compound	space group	case	functional	remark	result
hexagonal Al3 C5 Zr3	P6₃/mmc	(0001) surface plane, slab: large	the study of adsorption in BEEF-vdW (on RPBE's structures)	-	BEEF-vdW ensemble uncertainty in the Cl adsorption energy 0.15 eV; BEEF-vdW uncertainty in the adsorption energy of OH 0.19 eV; BEEF-vdW ensemble uncertainty in the adsorption energy difference between Cl and OH 0.08 eV
triclinic Cr8 Lu1 O48 Te8 Y7	P1̄	(101̄) surface plane	r²SCAN+U	may be polar	surface energy σ 1.4 J m-2
tetragonal Cd3 Mg1 Te4	I4̄2m	-	r²SCAN+rVV10	-	calculated band gap 1.6 eV
Chevrel-phase TlMo₆Se₈	-	-	r²SCAN	-	ΔHf -0.6 eV atom⁻¹
orthorhombic Ge1 Te4 Zr1	Cmc2₁	-	the study of doping limits (r²SCAN+rVV10, against HSE06's band edges)	-	n-type doping limit below the CBM -0.31 eV; p-type dopability limit above the valence band edge -0.62 eV; max(n-type doping limit below CBM, p-type doping limit above VBM) -0.31 eV
tetragonal Bi3 Hg3 Pu2	P4̄m2	-	r²SCAN	-	ΔHf -0.4 eV atom⁻¹
monoclinic Hg7 Se32 Si1 Zn24	Cm	-	HSEsol	-	total magnetic moment per atom 0.0 Bohr magnetons per atom
Ca2ZnP2	Cmc21	(021) surface	r²SCAN+rVV10	may be polar	surface energy σ 1.1 J m-2
tetragonal Ga2 S2 Se1	I4₁md	-	the study of doping limits (r²SCAN+rVV10, against HSE06's band edges)	-	n-type doping limit below the CBM 0.66 eV
bonaccordite (Ni₂FeO₂(BO₃))	-	-	r²SCAN+U	-	total magnetic moment per atom 0.3 Bohr magnetons per atom
La2Mn2O3Se2	I4/mmm	neutral O vacancy, O-rich	r²SCAN	-	formation enthalpy 5.0 eV
orthorhombic Pd5 Sn1 Y1	Pnma	-	r²SCAN+rVV10	-	ΔHf -0.6 eV atom⁻¹
Rb2Sn2Te3	P21/c	-	r²SCANh	-	volume per atom 42 A^3/atom
YNbN2	Pnma	(011) surface	r²SCAN	-	electron work function 2.4 eV
KFeTi3O8	Cm	-	r²SCAN+U	-	maximum atomic magnetic moment μ_max 3.96 μ_B; saturation magnetization 0.00 T; energy gain of the FM state over the most stable alternative spin configuration -2 meV per magnetic atom
orthorhombic Ca2 Ge5 Rh3	Ibam	(211) surface plane	r²SCAN	-	electron work function 4.0 eV